Within optB88-vdW//r2SCAN+rVV10, tricarbonyl(trimethylenemethane)ruthenium adsorbed on a full inhibitor layer of 1,3-dimethylimidazol-2-ylidene (bound by IMe → C5H7N2* + ½ H2; 3.8 per nm²), less one molecule per cell, on clean ruthenium (0001) surface (1.57 nm² cell) (remark: not checked against measurements; the adsorbed precursor has a lower state, perhaps behind a barrier) is found to have an adsorption energy for molecular (undissociated) adsorption, negative if favorable of -0.98 eV.

Within optB88-vdW//r2SCAN+rVV10, bis(ethylbenzene)molybdenum adsorbed on a full inhibitor layer of acetic acid (bound by AcOH + NH2* → C2H3O2* + NH3; 4.3 per nm²) on amorphous Si3N4, surface groups: 4.3 NH2/nm² + 4.3 NH/nm² (1.16 nm² cell) (remark: not checked against measurements; crowded by its periodic images; one patch of a glass that a learned potential made; the slab has a lower form) is found to have an adsorption energy for molecular (undissociated) adsorption, negative if favorable of -1.23 eV.

Within optB88-vdW//r2SCAN+rVV10, H2 adsorbed on OH-terminated amorphous Ta2O5 (4.7 groups/nm²) after MoCl5 chemisorption to give MoCl4* and Cl* (optimized product with one O lost from the surface to Mo) (1.27 nm² cell) (remark: not checked against measurements; one patch of a glass that a learned potential made; the precursor's own reaction is doubtful; the reference surface relaxed to a lower form; the slab has a lower form) is found to have an adsorption energy for molecular (undissociated) adsorption, negative if favorable of -0.13 eV.

Dimethylbis(methylcyclopentadienyl)hafnium adsorbed on a full inhibitor layer of bis(dimethylamino)dimethylsilane (bound by SiMe2(NMe2)2 + H* → SiC4H12N* + C2H7N; 2.1 per nm²), less one molecule per cell, on a-SiO2 with a surface OH coverage of 4.1 per nm² (1.45 nm² cell) was studied in optB88-vdW//r2SCAN+rVV10 (remark: not checked against measurements; one patch of a glass that a learned potential made; the reference layer relaxed to a lower form; the slab has a lower form), where its adsorption energy for molecular (undissociated) adsorption, negative if favorable equals -1.23 eV.

RuO4 adsorbed on bare W(110) (1.13 nm² cell) was studied in optB88-vdW//r2SCAN+rVV10 (remark: not checked against measurements; a lower, reacted state exists), where its adsorption energy for molecular (undissociated) adsorption, negative if favorable equals -8.72 eV.

Tricarbonyl(2,3-dimethylbutadiene)ruthenium adsorbed on a full inhibitor layer of aniline (bound by aniline → C6H6N* + ½ H2; 4.5 per nm²) on bare TiN(100) (1.78 nm² cell) was studied in r2SCAN+rVV10 (remark: not checked against measurements; its electronic state is in doubt), where its adsorption energy for molecular (undissociated) adsorption, negative if favorable equals -0.44 eV.

(diisopropylamino)silane adsorbed on clean copper (111) surface (0.88 nm² cell) was studied in r2SCAN+rVV10, where its adsorption energy for molecular (undissociated) adsorption, negative if favorable equals -1.24 eV.

Trimethylaluminium adsorbed on a full inhibitor layer of acetic acid (bound by AcOH + OH* → C2H3O2* + H2O; 5.4 per nm²), less one molecule per cell, on a-Al2O3 with a surface OH coverage of 7.2 per nm² (1.11 nm² cell) was studied in optB88-vdW//r2SCAN+rVV10 (remark: not checked against measurements; one patch of a glass that a learned potential made; the reference layer relaxed to a lower form; the slab has a lower form), where its adsorption energy for molecular (undissociated) adsorption, negative if favorable equals -1.51 eV.

Within r2SCAN+rVV10, trichloro(cyclopentadienyl)hafnium adsorbed on a full inhibitor layer of (dimethylamino)trimethylsilane (bound by SiMe3(NMe2) + H* → SiC3H9* + C2H7N; 2.5 per nm²) on amorphous HfO2 with 6.7 OH per nm² (1.19 nm² cell) (remark: not checked against measurements; one patch of a glass that a learned potential made) is found to have an adsorption energy for molecular (undissociated) adsorption, negative if favorable of -0.76 eV.

Within r2SCAN+rVV10, H2 adsorbed on a full inhibitor layer of butanethiol (bound by BuSH + OH* → C4H9S* + H2O; 3.0 per nm²) on m-ZrO2(-111) hydroxylated with 4.5 bridging OH nm⁻² (1.33 nm² cell) (remark: this method missed its lab check on layers' densities and losses; the reference surface relaxed to a lower form) is found to have an adsorption energy for molecular (undissociated) adsorption, negative if favorable of -0.11 eV.

Within rev-vdW-DF2//r2SCAN+rVV10, MoCl5 adsorbed on a full inhibitor layer of phenol (bound by phenol → C6H5O* + ½ H2; 2.6 per nm²) on clean molybdenum (110) surface (1.54 nm² cell) (remark: not checked against measurements; the adsorbed precursor is ionized, so this holds only at about one per cell) is found to have an adsorption energy for molecular (undissociated) adsorption, negative if favorable of -1.24 eV.

Butanethiol adsorbed on θ-TaN(0001), with a full layer of NH in the places of the next N (0.89 nm² cell) was studied in RPBE//r2SCAN+rVV10 (remark: not checked against measurements; a structure isn't fully relaxed; its electronic state is in doubt), where its adsorption energy for molecular (undissociated) adsorption, negative if favorable equals 0.35 eV.

Within optB88-vdW//r2SCAN+rVV10, PH3 adsorbed on Si(100)-(2×1):Cl with one Cl per dimer atom (1.18 nm² cell) (remark: not checked against measurements) is found to have an adsorption energy for molecular (undissociated) adsorption, negative if favorable of -0.19 eV.

Within r2SCAN+rVV10, tetrakis(dimethylamido)hafnium adsorbed on 2×1 reconstruction of the Si0.5Ge0.5 (100) surface terminated with one hydrogen per dimerized atom (1.22 nm² cell) (remark: not checked against measurements; one random arrangement of the alloy) is found to have an adsorption energy for molecular (undissociated) adsorption, negative if favorable of -0.69 eV.

Within rev-vdW-DF2//r2SCAN+rVV10, tetrakis(dimethylamido)hafnium adsorbed on a full inhibitor layer of aniline (bound by aniline + OH* → C6H6N* + H2O; 3.6 per nm²) on wurtzite CoO(0001) with 5.7 bridging OH per nm² (a model of native cobalt oxide) (1.40 nm² cell) (remark: not checked against measurements; this method nearly closes the oxide's gap) is found to have an adsorption energy for molecular (undissociated) adsorption, negative if favorable of -0.65 eV.